When orthorhombic Ni2PtFeB2 [#42] is calculated with optB88-vdW, the magnetic moment is 0.3 μB per atom. We ran DD-RSH-CAM on CdI2-type VI2 (+1.5% [1-100] uniaxial strain) and found that its magnetic moment is 1.0 μB per atom. We ran GGA-PBEsol on tetragonal PdPtNi2 [#123] and found that its magnetic moment is 0.5 μB per atom. When trigonal PuCs2Br6 [#164] is calculated with GGA-PBEsol, the magnetic moment is 0.4 μB per atom. We ran HSE on CsOsF6 [R-3m] and found that its magnetic moment is 0.4 μB per atom. We ran GGA-PBEsol on orthorhombic Ni4Pt2FeMn [#21] and found that its magnetic moment is 1.1 μB per atom. We ran rVV10 on orthorhombic ordered CuSn0.5Ge0.5O3 [#25] (remark: not the ground state) and found that its magnetic moment is 0.2 μB per atom. When La2TiInO6 [R-3] is calculated with GGA-PBEsol, the magnetic moment is 0.1 μB per atom. When tetragonal ZnCoZrSc [#99] (strained +1.5% in shear between [001] and [100]) is calculated with WC, the magnetic moment is 0.1 μB per atom. We ran r2SCAN+rVV10 on monoclinic CoGe2I6 [#12] and found that its magnetic moment is 0.3 μB per atom. We ran r²SCAN on TlFeB2O6 [R-3] (on the lattice of InFeB2O6) and found that its magnetic moment is 0.5 μB per atom. When TiFeCoGa [F-43m] (on the lattice of TiFeCoAl) is calculated with vdW-DF2, the magnetic moment is 0.0 μB per atom.